Calculated properties

formula & space group & system & theory & remark & result & lab value \\
\hline
Cr2ZrS4 & - & (001)-cut slab, thickness: approx. 11 Å, indexing: ordered cell, substitution: Se for outermost S & HSE06 & - & work function Φ 4.66 eV & - \\
Hf4O & Pm-3m & Ti substituting for Hf (14-fold site), 1 in 32 & r2SCAN+D3(BJ)+SOC & - & average DOS within approximately ±0.4 eV of the Fermi level 0.681 states/eV per atom & - \\
Ag2TlAlS4 & I-4 & - & DD-RSH-CAM & doubtful & calculated widest DOS gap near the Fermi level E_F 1.708 eV & - \\
Cs2RbAg3As2 & R-3m, rhombohedral & - & HSE06 & - & G_H 5.40 GPa; Young's modulus (Voigt–Reuss–Hill average) 14.83 GPa; single-crystal elastic constant C11 30.04 GPa; single-crystal elastic constant C12 10.70 GPa; single-crystal elastic constant C13 15.03 GPa; single-crystal elastic constant C33 37.01 GPa & - \\
Ba6RhSb2 & P31m & neutral Sb vacancy, 27-atom cell & HSE12s & - & average DOS within approximately ±0.4 eV of the Fermi level 0.813 states/eV per atom & - \\
Nb2W6Mo3 & C2/m & (100) surface, 14.2 Å film & r2SCAN+SOC & - & average DOS within approximately ±0.2 eV of the Fermi level 0.567 states/eV per atom & - \\
cristobalite-like GeSe2 & I-42d, tetragonal & substitutional Zn impurity at the Ge site, with 10% zinc & HSE06 & - & calculated widest DOS gap near the Fermi level E_F 1.746 eV; calculated occupied-unoccupied gap 0.000 eV & undoped GeSe2 (amorphous): optical gap = 2.1 eV (298 K) \\
AgTlRhF6 & P312 & neutral Tl interstitial, 27-atom cell, from the pure elements & SevenNet-0 (machine-learned potential) & - & formation energy E_f -1.84 eV & - \\